Simulation summary

At the ωB97M-V//ωB97X-D3(BJ) level, the gas-phase conversion of Sn(N(CH3)2)4 to Sn(N(CH3)2)3(SiH3) by SiH4 with elimination of HN(CH3)2 shows an Eckart tunnelling factor κ at 100 °C for the highest TS of 1, an Eckart tunnelling factor κ at 200 °C for the highest TS of 1, an Eckart tunnelling factor κ at 300 °C for the highest TS of 1 and an Eckart tunnelling factor κ at 400 °C for the highest TS of 1. According to r2SCAN meta-GGA, zinc at the [1-10] tilt Σ11 (113) symmetric coincidence-site-lattice grain boundary in FCC Al (optimal segregation site, A = 0.93 nm² per solute atom) has a smallest Zn-Al spacing around the Zn solute of 2.63 Å, a QTAIM charge of the Zn solute of -0.68 e and a Zn solute Voronoi volume of 16.2 Å3. At the RPBE//rev-vdW-DF2 level, CH3C(CH2)N adsorbed on the Si-terminated CoSi2(111) surface precovered with 16.1 Si atoms/nm² (in-plane cell area 1.12 nm²) (remark: the same calculation in rev-vdW-DF2 missed its lab check on clean surfaces) shows a ΔE_form with CH4, NH3 and H2 gases as the energy reference of 3.61 eV and a ΔΔE_ads vs. clean surface (positive = weaker binding) of 0.18 eV. At the rev-vdW-DF2//r²SCAN+rVV10 level, the reaction GeH4(g) + H* → GeH3* + H2(g) (exchange with a surface group; the molecule's H atom bonds to the surface group's H atom, and the rest of the molecule stays on the surface) at a surface Ga atom on H-terminated GaN(0001) (H on 3 of every 4 surface atoms, 1.05 nm² slab cell) (remark: not checked against measurements) shows an activation energy with respect to the adsorbed reactant of 0.95 eV, a ΔE_TS with reactants at infinite separation as reference of 0.38 eV and an energy barrier of the reverse surface reaction, from adsorbed products of 0.72 eV. According to PBE0-D3(BJ)//ωB97X-D3(BJ), Mo(N(CH3)2)4 + Al(CH3)3 → Mo(N(CH3)2)3(CH3) + Al(N(CH3)2)(CH3)2 (gas phase) (remark: not checked against measurements; a ground state's spin is unsure) has a molar reaction enthalpy Δ_rH at T = 298 K of 6.8 kJ/mol. According to PBEsol (partly with r²SCAN force constants) + T-matrix and Boltzmann transport, an Ir-for-Si substitution (Ir_Si) in β-N4Si3 (defects of charge +1 at 1×10²⁰ cm⁻³, no scattering by free electrons or holes, mean over crystal directions) (remark: the same calculation in r2SCAN missed its lab check on dopants that give free carriers; the defect's scattering is probably a little low; this method makes the pure crystal's conductivity far too high) has a phonon heat conductivity at a temperature of 200 K of 54.0 W/(m K), a phonon heat conductivity at a temperature of 400 K of 38.8 W/(m K) and a phonon heat conductivity at a temperature of 600 K of 30.1 W/(m K). At the optB86b-vdW on r²SCAN geometries level, a Ni-for-Al substitution (Ni_Al) in AlCTi2 [#194] (remark: not checked against measurements) shows a solution energy of Ni relative to bulk Ni and bulk Al of 1.47 eV. According to a mean-field microkinetic model on RPBE//rev-vdW-DF2 (worse than guessing on published processes), thermal ALD of RuAl on Al/Ru-terminated RuAl(110) from Ru(Me-amd)2(CO)2, then Al(C2H5)3 (doses: 10 Pa for 2 s then 100 Pa for 10 s, with 5 s purges, Me-amd: N,N'-dimethylacetamidinate) (remark: this model missed its lab check; the precursor already loosens a ligand as it lands; the model has no sink for the precursor's carbon, so any that stays limits growth; no growth of RuAl, with solid C favoured; that may be false, as this functional puts deposition too far uphill) has a net per-cycle Al growth at 100 °C of 0.00 atoms/nm², a net per-cycle Ru growth at 100 °C of 0.00 atoms/nm², a net per-cycle Al growth at 200 °C of 0.00 atoms/nm², a net per-cycle Ru growth at 200 °C of 0.00 atoms/nm², a net per-cycle Al growth at 300 °C of 0.0098 atoms/nm² and a net per-cycle Ru growth at 300 °C of 0.00 atoms/nm². According to RPBE on rescaled r²SCAN geometries, an unsupported nanowire of diameter 0.73 nm with its axis along [100], made of PdSi [#62] (wire stoichiometry Pd8Si8, 16 atoms in the 1D unit cell) (remark: this method missed its lab check on elements' work functions; partly reconstructed from the ideal cut) has a work function of 4.47 eV. According to optB88-vdW//rev-vdW-DF2, SiHCl3* → SiHCl2* + Cl* over RuSi(110) in the CsCl structure type, Ru/Si-terminated, carrying 6.2 CO/nm² (in-plane cell area 0.97 nm²) (remark: not checked against measurements; the surface itself rearranges) has a reaction energy for separately adsorbed reactants and products of -0.56 eV. At the r2SCAN meta-GGA level, an Ir-for-Hf substitution (Ir_Hf) in HfO2 [#137] (remark: this charge state isn't settled) shows a nearest-neighbour Ir–O distance, charge state +7 of 1.82 Å, an off-center displacement of Ir (charge state +7) of 0.34 Å, a nearest-neighbour Ir–O distance, charge state +6 of 1.88 Å, an off-center displacement of Ir (charge state +6) of 0.32 Å, a nearest-neighbour Ir–O distance, charge state +2 of 1.91 Å and an off-center displacement of Ir (charge state +2) of 0.50 Å. According to r²SCAN on HSE06 geometries, Be on In's site in bixbyite In2O3 [Ia-3] (charge 0, spin 1/2, on the In site with 6 O at a mean 2.19 Å, about C1 symmetry, nucleus: In with 6 O at 2.14 to 2.28 Å, 2.25 Å from the atom with the most spin) (remark: a lower, rearranged state exists; the isotropic part lacks core polarization) has a Fermi contact hyperfine parameter a of ¹¹⁵In of -72.4 MHz and a ¹¹⁵In dipolar hyperfine coupling T (A∥ = A_iso + 2T) of -1.98 MHz. According to BEEF-vdW on rescaled rev-vdW-DF2 geometries, atomic P on the stepped Ru(10-15) surface (1.0 × 10¹⁴ P atoms/cm², lowest-energy position) (remark: the same calculation in rev-vdW-DF2 missed its lab check on pure metals) has a binding energy of P to the surface with respect to gaseous PH3 minus 3/2 H2 (negative when exothermic) of -2.74 eV. According to LDA on r²SCAN+rVV10 geometries, a free-standing (100) film of 6 cation layers cut from antipolar orthorhombic (Pbca) Hf0.5Zr0.5O2 (indexed on a 10.0 × 5.2 × 5.1 Å cell, Hf and Zr in alternate planes, with 2 × (O replaced by NH) on each face per 27 Å² cell) (remark: not checked against measurements; the bare film is only metastable) has a ΔE_rxn of the bare slab with NH3, evolving H2O, per O exchanged for NH (negative if exothermic) of 0.758 eV. According to HSE06 ΔSCF on r²SCAN+rVV10 geometries, a C atom (in C10H14IrO4; bonded to 3 H and C; C-C 1.52 Å; one of 2 alike) of the adsorbed product of the step O-H* + Ir(acac)3 → O-Ir(acac)2* + Hacac on hydroxyl-covered (0001) face of alpha-Al2O3 bearing 15.3 bridged OH groups per square nanometre (at a coverage of 0.73/nm²) (remark: its lab check passed, but had no case like this; the product may have lower forms) has a BE(C 1s) relative to E_vac of the surface prior to adsorption (single-line experimental calibration) of 289.13 eV. At the rev-vdW-DF2//r²SCAN+rVV10 level, the etch step (*C)2(*CH)CH + HF(g) → (*C)2CHF + *CH2 (HF breaking the C-C dimer bond) on C(100)-(2×1) diamond surface bearing two H per surface dimer, one on each atom (simulation cell of 1.01 nm²) (remark: not checked against measurements) shows a pre-reaction adsorption energy (negative = favorable) of -0.13 eV and a product energy relative to the separated reactants of 1.52 eV.